Task: estimate the DFT-r2SCAN result for a ZnPdDy(11-21) slab (P-62m) (2 Pd termination above 2 Dy).
Answer: vacuum work function 3.4 eV

Q: What does DFT-r2SCAN give for a GaZnRh4Fe2(001) slab (P4/mmm) (a half-occupied layer of FeZn termination above 2 Rh)?
A: The vacuum work function is 4.2 eV.

Q: What does DFT-r2SCAN give for a B2 ZnTb(111) slab (Zn termination above Tb)?
A: The vacuum work function is 3.7 eV.

Task: estimate the DFT-r2SCAN result for an Al10Ru2Gd(001) slab (Cmcm) (GdAl4 termination above Al).
Answer: vacuum work function 4.2 eV

Task: estimate the DFT-r2SCAN result for a Pt6Si5(001) slab (P21/m) (Pt termination above PtSi).
Answer: vacuum work function 5.1 eV

Task: estimate the DFT-r2SCAN result for a SnCu4Mn(100) slab (F-43m) (a half-occupied layer of Mn termination above 2 Cu).
Answer: vacuum work function 4.0 eV

Q: What does DFT-r2SCAN give for the (10-10) surface of Ti6ON2 (P-31m) (ending in Ti2N over Ti2N)?
A: The vacuum work function is 3.1 eV.

Q: What does DFT-r2SCAN give for the (111) surface of FeCo (Fd-3m) (ending in Fe over Co)?
A: The vacuum work function is 4.0 eV.

Task: estimate the DFT-r2SCAN result for a GaIn3Rh4(001) slab (P4/mmm) (a half-occupied layer of In termination above Rh and Ga).
Answer: vacuum work function 3.9 eV

Task: estimate the DFT-r2SCAN result for the (100) surface of Mg2B25 (P-4n2) (ending in half a plane of B over 2 B and B).
Answer: vacuum work function 5.1 eV

Q: What does DFT-r2SCAN give for a C15 Co2Hf(110) slab (Co termination above HfCo)?
A: The vacuum work function is 4.3 eV.

Q: What does DFT-r2SCAN give for the (01-12) surface of Ca2Pd3In (R-3m) (ending in half a plane of PdIn over Ca)?
A: The vacuum work function is 3.4 eV.

Task: estimate the DFT-r2SCAN result for the (101) surface of BaPtSi3 (I4mm) (ending in Si over Pt).
Answer: vacuum work function 5.0 eV

Q: What does DFT-r2SCAN give for a RhEuGe3(101) slab (I4mm) (Ge termination above Ge and Rh)?
A: The vacuum work function is 4.7 eV.

Task: estimate the DFT-r2SCAN result for a PtRhFe2(100) slab (P4/mmm) (FePt termination above FeRh).
Answer: vacuum work function 4.8 eV

Task: estimate the DFT-r2SCAN result for a NiTmB4(100) slab (Pbam) (B termination above TmNiB2, B, B and TmNiB).
Answer: vacuum work function 4.5 eV

Q: What does DFT-r2SCAN give for an Al3Y9O2(0001) slab (P-3m1) (Y3Al termination above O)?
A: The vacuum work function is 3.5 eV.

Q: What does DFT-r2SCAN give for a Ga3ZnRh4Ca2(101) slab (P-4m2) (0.5 Ca (out of 2 Ca) termination above RhZn)?
A: The vacuum work function is 3.8 eV.

Task: estimate the DFT-r2SCAN result for a HgCu2SiTeS3(11-1) slab (Cm) (a half-occupied layer of Hg termination above S).
Answer: vacuum work function 4.8 eV

Q: What does DFT-r2SCAN give for a MnZrSi2(011) slab (Immm) (Zr termination above Mn2Si4)?
A: The vacuum work function is 3.5 eV.

Q: What does DFT-r2SCAN give for an AlZn2AuSr(011) slab (Imm2) (a half-occupied layer of Sr termination above Al)?
A: The vacuum work function is 3.1 eV.

Task: estimate the DFT-r2SCAN result for a layered hexagonal MoMgN2(10-11) slab (a half-occupied layer of Mg termination above Mo).
Answer: vacuum work function 3.9 eV

Task: estimate the DFT-r2SCAN result for the (10-1) surface of La6Ir3Au2 (C2/m) (ending in La over 2 La).
Answer: vacuum work function 3.0 eV

Q: What does DFT-r2SCAN give for the (0001) surface of Ti3CrC2As2 (P3m1) (ending in half a plane of As over Cr)?
A: The vacuum work function is 5.4 eV.

Q: What does DFT-r2SCAN give for an In2AuPt(0001) slab (P-3m1) (a half-occupied layer of Au termination above In)?
A: The vacuum work function is 4.0 eV.

Task: estimate the DFT-r2SCAN result for a PtNbB(100) slab (Cmcm) (PtNbB termination above PtNbB).
Answer: vacuum work function 4.6 eV

Q: What does DFT-r2SCAN give for a ZnPdIr2Mg2Y3(001) slab (Amm2) (a half-occupied layer of Zn termination above 2 Y)?
A: The vacuum work function is 2.8 eV.

Task: estimate the DFT-r2SCAN result for a Ni2Sc(111) slab (Fd-3m) (3 Ni termination above Sc).
Answer: vacuum work function 4.7 eV

Q: What does DFT-r2SCAN give for a lacunar spinel Ti4GaS8(110) slab (S (out of TiS) termination above a half-occupied layer of S, Ti (out of TiS), GaTi2S4, TiS, 2 S, TiS and GaTi2S4)?
A: The vacuum work function is 5.0 eV.

Q: What does DFT-r2SCAN give for the (101) surface of LaMnNiGe2 (I-4m2) (ending in La over Ni)?
A: The vacuum work function is 2.1 eV.

Task: estimate the DFT-r2SCAN result for a Zn3Ni2La4(001) slab (P2/m) (Zn termination above Zn).
Answer: vacuum work function 3.9 eV

Task: estimate the DFT-r2SCAN result for a PdY(110) slab (Cmcm) (Y termination above Pd).
Answer: vacuum work function 2.5 eV